## Ta4SiSe8 in F-43m, (001) surface, 5.2 Å film
r2SCAN+SOC results
average DOS within approximately ±0.2 eV of the Fermi level: 0.519 states/eV per atom

## Hf2ZrTiN4 in P3m1
SOGGA results
average DOS within approximately ±0.2 eV of the Fermi level: 0.288 states/eV per atom

## ZrTiSb2 in P2_1, (100) surface, 11.0 Å film
DFT-LDA results
average DOS within approximately ±0.2 eV of the Fermi level: 0.681 states/eV per atom

## PtPd3 in P-6m2, (11-20) surface, 4.1 Å film
r2SCAN+D3(BJ)+SOC results
average DOS within approximately ±0.2 eV of the Fermi level: 1.987 states/eV per atom

## Ti5AlSb2 in I4/mcm, (101) surface, 9.2 Å film
r2SCAN meta-GGA results
average DOS within approximately ±0.2 eV of the Fermi level: 1.068 states/eV per atom

## NbRh2Al3 in P4/mmm, (110) surface, 8.3 Å film
r2SCAN meta-GGA results
average DOS within approximately ±0.2 eV of the Fermi level: 0.609 states/eV per atom

## Nb5Bi in Cmmm, (100) surface, 4.6 Å film
rMS-RPBEl results
remark: doubtful
average DOS within approximately ±0.2 eV of the Fermi level: 0.834 states/eV per atom

## Pd6AuZn2, slab model of the (010) surface, about 11 Å thick ({001} on the underlying tetragonal axes), with Ni for the outermost Pd
HSE06 hybrid DFT results
average DOS within approximately ±0.2 eV of the Fermi level: 0.287 states/eV per atom
near-EF spin polarization: -8.27 %
max. atomic spin moment ms: 0.990 μ_B

## Cu5Ge in C2/m, (100) surface, 11.4 Å film
HSE06 hybrid DFT results
average DOS within approximately ±0.2 eV of the Fermi level: 0.222 states/eV per atom

## TaCrAlC in P63mc, (10-10) surface, 10.3 Å film
DFT (PBEsol) results
average DOS within approximately ±0.2 eV of the Fermi level: 0.740 states/eV per atom
near-EF spin polarization: 2.84 %
max. atomic spin moment ms: 2.017 μ_B

## TaNb4Se2S2 in C2/m, (001) surface, 13.9 Å film
r2SCAN meta-GGA results
average DOS within approximately ±0.2 eV of the Fermi level: 0.454 states/eV per atom

## Mg3La in P63/mmc, (0001) surface, 5.2 Å film
HSE06 hybrid DFT results
average DOS within approximately ±0.2 eV of the Fermi level: 0.872 states/eV per atom